Simulation summary

We ran r2SCAN meta-GGA on O3-NaTiO2 and found that its mean imaginary relative permittivity ε″ due to interband transitions in the 800–2500 nm range is 3.0, its spectrally averaged (700–1350 nm) volume-normalised absorption of a small nanosphere in water is 28.9 μm² per μm³ and its spectrally averaged (400–700 nm) volume-normalised absorption of a small nanosphere in water is 2.8 μm² per μm³. When Ho3Pt4Al7 (space group C2/m, #12) is calculated with r2SCAN meta-GGA, the mean imaginary relative permittivity ε″ due to interband transitions in the 800–2500 nm range is 45.9, the spectrally averaged (700–1350 nm) volume-normalised absorption of a small nanosphere in water is 4.5 μm² per μm³ and the spectrally averaged (400–700 nm) volume-normalised absorption of a small nanosphere in water is 19.8 μm² per μm³. When Hf2Sn (space group Pnma, #62) is calculated with r2SCAN meta-GGA, the mean imaginary relative permittivity ε″ due to interband transitions in the 800–2500 nm range is 35.0, the spectrally averaged (700–1350 nm) volume-normalised absorption of a small nanosphere in water is 4.7 μm² per μm³ and the spectrally averaged (400–700 nm) volume-normalised absorption of a small nanosphere in water is 13.0 μm² per μm³. When Fe5Pt4 (space group I4/mmm) is calculated with r2SCAN meta-GGA, the mean imaginary relative permittivity ε″ due to interband transitions in the 800–2500 nm range is 36.7, the spectrally averaged (700–1350 nm) volume-normalised absorption of a small nanosphere in water is 4.7 μm² per μm³ and the spectrally averaged (400–700 nm) volume-normalised absorption of a small nanosphere in water is 12.4 μm² per μm³. When ZrNbC2 (space group I41/amd, #141) is calculated with r2SCAN meta-GGA, the mean imaginary relative permittivity ε″ due to interband transitions in the 800–2500 nm range is 20.2, the spectrally averaged (700–1350 nm) volume-normalised absorption of a small nanosphere in water is 12.2 μm² per μm³ and the spectrally averaged (400–700 nm) volume-normalised absorption of a small nanosphere in water is 11.3 μm² per μm³. We ran r2SCAN meta-GGA on Sc5O (space group C2/c, #15) and found that its mean imaginary relative permittivity ε″ due to interband transitions in the 800–2500 nm range is 29.9, its spectrally averaged (700–1350 nm) volume-normalised absorption of a small nanosphere in water is 7.2 μm² per μm³ and its spectrally averaged (400–700 nm) volume-normalised absorption of a small nanosphere in water is 21.6 μm² per μm³. When CaAu6Bi2 (space group P3m1) is calculated with r2SCAN+rVV10, the mean imaginary relative permittivity ε″ due to interband transitions in the 800–2500 nm range is 41.2, the spectrally averaged (700–1350 nm) volume-normalised absorption of a small nanosphere in water is 3.9 μm² per μm³ and the spectrally averaged (400–700 nm) volume-normalised absorption of a small nanosphere in water is 12.2 μm² per μm³. We ran r2SCAN+D4 on Sb2S (space group P-3m1, #164) and found that its mean imaginary relative permittivity ε″ due to interband transitions in the 800–2500 nm range is 14.8. We ran r2SCAN meta-GGA on Sm3NiSi2 (space group Pnma, #62) and found that its mean imaginary relative permittivity ε″ due to interband transitions in the 800–2500 nm range is 26.3, its spectrally averaged (700–1350 nm) volume-normalised absorption of a small nanosphere in water is 5.1 μm² per μm³ and its spectrally averaged (400–700 nm) volume-normalised absorption of a small nanosphere in water is 17.1 μm² per μm³. When Ti5ON4 (space group Immm) is calculated with r2SCAN meta-GGA, the mean imaginary relative permittivity ε″ due to interband transitions in the 800–2500 nm range is 14.2, the spectrally averaged (700–1350 nm) volume-normalised absorption of a small nanosphere in water is 1.83 μm² per μm³ and the spectrally averaged (400–700 nm) volume-normalised absorption of a small nanosphere in water is 52.8 μm² per μm³. When NbO (space group Pm-3m, #221) is calculated with r2SCAN meta-GGA, the mean imaginary relative permittivity ε″ due to interband transitions in the 800–2500 nm range is 19.5, the spectrally averaged (700–1350 nm) volume-normalised absorption of a small nanosphere in water is 6.8 μm² per μm³ and the spectrally averaged (400–700 nm) volume-normalised absorption of a small nanosphere in water is 18.4 μm² per μm³. When ErFe2Al (space group P63/mmc) is calculated with r2SCAN meta-GGA, the mean imaginary relative permittivity ε″ due to interband transitions in the 800–2500 nm range is 46.3, the spectrally averaged (700–1350 nm) volume-normalised absorption of a small nanosphere in water is 4.6 μm² per μm³ and the spectrally averaged (400–700 nm) volume-normalised absorption of a small nanosphere in water is 17.2 μm² per μm³. When Nd4GeTe3 (space group I4/mmm) is calculated with r2SCAN meta-GGA, the mean imaginary relative permittivity ε″ due to interband transitions in the 800–2500 nm range is 8.2, the spectrally averaged (700–1350 nm) volume-normalised absorption of a small nanosphere in water is 14.3 μm² per μm³ and the spectrally averaged (400–700 nm) volume-normalised absorption of a small nanosphere in water is 15.7 μm² per μm³. When BiPdS (space group P213, #198) is calculated with r2SCAN meta-GGA, the mean imaginary relative permittivity ε″ due to interband transitions in the 800–2500 nm range is 29.0, the spectrally averaged (700–1350 nm) volume-normalised absorption of a small nanosphere in water is 5.4 μm² per μm³ and the spectrally averaged (400–700 nm) volume-normalised absorption of a small nanosphere in water is 13.7 μm² per μm³. When Zr4GaC2 (space group Cmcm, #63) is calculated with r2SCAN meta-GGA, the mean imaginary relative permittivity ε″ due to interband transitions in the 800–2500 nm range is 24.2, the spectrally averaged (700–1350 nm) volume-normalised absorption of a small nanosphere in water is 7.1 μm² per μm³ and the spectrally averaged (400–700 nm) volume-normalised absorption of a small nanosphere in water is 13.5 μm² per μm³. When kotulskite (PdTe) (space group P63/mmc) is calculated with r2SCAN meta-GGA, the mean imaginary relative permittivity ε″ due to interband transitions in the 800–2500 nm range is 43.0, the spectrally averaged (700–1350 nm) volume-normalised absorption of a small nanosphere in water is 3.3 μm² per μm³ and the spectrally averaged (400–700 nm) volume-normalised absorption of a small nanosphere in water is 34.8 μm² per μm³. When Zr5VSb2 (space group I4/mcm, #140) is calculated with r2SCAN meta-GGA, the mean imaginary relative permittivity ε″ due to interband transitions in the 800–2500 nm range is 35.6, the spectrally averaged (700–1350 nm) volume-normalised absorption of a small nanosphere in water is 4.8 μm² per μm³ and the spectrally averaged (400–700 nm) volume-normalised absorption of a small nanosphere in water is 15.0 μm² per μm³. We ran r2SCAN meta-GGA on telluropalladinite (Pd9Te4) and found that its mean imaginary relative permittivity ε″ due to interband transitions in the 800–2500 nm range is 50.5, its spectrally averaged (700–1350 nm) volume-normalised absorption of a small nanosphere in water is 4.5 μm² per μm³ and its spectrally averaged (400–700 nm) volume-normalised absorption of a small nanosphere in water is 20.7 μm² per μm³. We ran r2SCAN meta-GGA on 2H-AgNiO2 (space group P63/mmc, #194) and found that its mean imaginary relative permittivity ε″ due to interband transitions in the 800–2500 nm range is 4.9, its spectrally averaged (700–1350 nm) volume-normalised absorption of a small nanosphere in water is 10.6 μm² per μm³ and its spectrally averaged (400–700 nm) volume-normalised absorption of a small nanosphere in water is 10.7 μm² per μm³. When Ir7Pt (space group R-3m, #166) is calculated with r2SCAN+rVV10, the mean imaginary relative permittivity ε″ due to interband transitions in the 800–2500 nm range is 66.3, the spectrally averaged (700–1350 nm) volume-normalised absorption of a small nanosphere in water is 1.7 μm² per μm³ and the spectrally averaged (400–700 nm) volume-normalised absorption of a small nanosphere in water is 7.3 μm² per μm³. When Sr2Pt3Si5 (space group Ibam, #72) is calculated with r2SCAN meta-GGA, the mean imaginary relative permittivity ε″ due to interband transitions in the 800–2500 nm range is 38.1, the spectrally averaged (700–1350 nm) volume-normalised absorption of a small nanosphere in water is 6.6 μm² per μm³ and the spectrally averaged (400–700 nm) volume-normalised absorption of a small nanosphere in water is 19.6 μm² per μm³. We ran r2SCAN meta-GGA on Sc2SbTe (space group P63/mmc) and found that its mean imaginary relative permittivity ε″ due to interband transitions in the 800–2500 nm range is 12.7, its spectrally averaged (700–1350 nm) volume-normalised absorption of a small nanosphere in water is 8.8 μm² per μm³ and its spectrally averaged (400–700 nm) volume-normalised absorption of a small nanosphere in water is 13.2 μm² per μm³. When AcIr3Ga2 (space group P6/mmm) is calculated with r2SCAN meta-GGA, the mean imaginary relative permittivity ε″ due to interband transitions in the 800–2500 nm range is 35.2, the spectrally averaged (700–1350 nm) volume-normalised absorption of a small nanosphere in water is 4.2 μm² per μm³ and the spectrally averaged (400–700 nm) volume-normalised absorption of a small nanosphere in water is 20.7 μm² per μm³. When SmIrSb (space group Pnma, #62) is calculated with r2SCAN meta-GGA, the mean imaginary relative permittivity ε″ due to interband transitions in the 800–2500 nm range is 21.7, the spectrally averaged (700–1350 nm) volume-normalised absorption of a small nanosphere in water is 7.4 μm² per μm³ and the spectrally averaged (400–700 nm) volume-normalised absorption of a small nanosphere in water is 14.6 μm² per μm³. We ran r2SCAN meta-GGA on Pt2Si3 (space group P63/mmc, #194) and found that its mean imaginary relative permittivity ε″ due to interband transitions in the 800–2500 nm range is 20.6, its spectrally averaged (700–1350 nm) volume-normalised absorption of a small nanosphere in water is 7.4 μm² per μm³ and its spectrally averaged (400–700 nm) volume-normalised absorption of a small nanosphere in water is 16.2 μm² per μm³. When Ti2AlN (space group P63/mmc, #194) is calculated with r2SCAN meta-GGA, the mean imaginary relative permittivity ε″ due to interband transitions in the 800–2500 nm range is 25.4, the spectrally averaged (700–1350 nm) volume-normalised absorption of a small nanosphere in water is 6.0 μm² per μm³ and the spectrally averaged (400–700 nm) volume-normalised absorption of a small nanosphere in water is 13.2 μm² per μm³. We ran r2SCAN meta-GGA on FeNi2B (space group Pnma, #62) and found that its mean imaginary relative permittivity ε″ due to interband transitions in the 800–2500 nm range is 54.9, its spectrally averaged (700–1350 nm) volume-normalised absorption of a small nanosphere in water is 4.3 μm² per μm³ and its spectrally averaged (400–700 nm) volume-normalised absorption of a small nanosphere in water is 15.6 μm² per μm³. We ran r2SCAN meta-GGA on ZrSiS (space group P4/nmm, #129) and found that its mean imaginary relative permittivity ε″ due to interband transitions in the 800–2500 nm range is 10.8, its spectrally averaged (700–1350 nm) volume-normalised absorption of a small nanosphere in water is 5.9 μm² per μm³ and its spectrally averaged (400–700 nm) volume-normalised absorption of a small nanosphere in water is 11.7 μm² per μm³. When Li3Ni4TiO8 (space group C2/m, #12) is calculated with r2SCAN meta-GGA, the mean imaginary relative permittivity ε″ due to interband transitions in the 800–2500 nm range is 2.4, the spectrally averaged (700–1350 nm) volume-normalised absorption of a small nanosphere in water is 3.7 μm² per μm³ and the spectrally averaged (400–700 nm) volume-normalised absorption of a small nanosphere in water is 3.9 μm² per μm³. When Ti5In2Sb (space group I4/mmm, #139) is calculated with r2SCAN meta-GGA, the mean imaginary relative permittivity ε″ due to interband transitions in the 800–2500 nm range is 39.5, the spectrally averaged (700–1350 nm) volume-normalised absorption of a small nanosphere in water is 4.9 μm² per μm³ and the spectrally averaged (400–700 nm) volume-normalised absorption of a small nanosphere in water is 16.2 μm² per μm³. When Zr4SiC3 (space group P63/mmc, #194) is calculated with r2SCAN meta-GGA, the mean imaginary relative permittivity ε″ due to interband transitions in the 800–2500 nm range is 22.3, the spectrally averaged (700–1350 nm) volume-normalised absorption of a small nanosphere in water is 5.31 μm² per μm³ and the spectrally averaged (400–700 nm) volume-normalised absorption of a small nanosphere in water is 16.1 μm² per μm³. When Mn3Pd7 (space group Cmmm, #65) is calculated with r2SCAN+rVV10, the mean imaginary relative permittivity ε″ due to interband transitions in the 800–2500 nm range is 41.8, the spectrally averaged (700–1350 nm) volume-normalised absorption of a small nanosphere in water is 4.8 μm² per μm³ and the spectrally averaged (400–700 nm) volume-normalised absorption of a small nanosphere in water is 13.6 μm² per μm³.